Simulation summary

We ran r2SCAN on the (11-20) surface of CoGa2Zr6 (#189) and found that its surface formation energy is 1.68 J/m^2.
We ran PBEsol on the (111) surface of CrNb4Si3 (#140) (non-spin-polarized) and found that its surface formation energy is 2.62 J/m^2.
We ran r2SCAN+rVV10 on the (112) surface of Ga2GeSe (#115) and found that its surface formation energy is 0.73 J/m^2.
When the (113) surface of AlPd5Sb (#123) is calculated with r2SCAN, the surface formation energy is 1.40 J/m^2.
We ran r2SCAN on the (110) surface of weberite Ca2O7Sb2 and found that its surface formation energy is 1.34 J/m^2.
We ran r2SCAN on the (331) surface of AlPdSc2 (#225) and found that its surface formation energy is 1.34 J/m^2.
When the (311) surface of ScMg2Zn (F-43m) is calculated with r2SCAN, the surface formation energy is 1.09 J/m^2.
We ran r2SCAN+rVV10 on the (310) surface of CdHg2SSe2 (#36) and found that its surface formation energy is 0.33 J/m^2.
When the (101) surface of HgMg3Te4 (#121) is calculated with r2SCAN+rVV10, the surface formation energy is 0.52 J/m^2.
We ran r2SCAN on the (11-22) surface of CGe3Nb5 (#193) and found that its surface formation energy is 2.00 J/m^2.
We ran r2SCAN on the (010) surface of Ag2HgGeO4 (Fmm2) and found that its surface formation energy is 0.47 J/m^2.
When the (001) surface of C2O6RbSm (#15) is calculated with r2SCAN+rVV10, the surface formation energy is 0.50 J/m^2.
When the (10-11) surface of Ti4TaOs (P3m1) is calculated with r2SCAN, the surface formation energy is 2.28 J/m^2.
When the (111) surface of Cu2GeS2Te2Zn (#5) is calculated with r2SCAN+rVV10 (remark: may be polar), the surface formation energy is 0.57 J/m^2.
When the (001) surface of Cu2GeHgS3Te (#8) is calculated with r2SCAN, the surface formation energy is 0.31 J/m^2.
We ran r2SCAN on the (210) surface of Mg2SnGeN4 (Pmn21) and found that its surface formation energy is 1.74 J/m^2.